hexagonal MoN (molybdenum mononitride) [#194], (0001) in-plane biaxial strain of -1% | LDA | strain normal to the (0001) plane: 0.573 %
CoAl [R-3m], -0.5% biaxial strain in the (0001) plane | PBE | strain normal to the (0001) plane: 0.226 %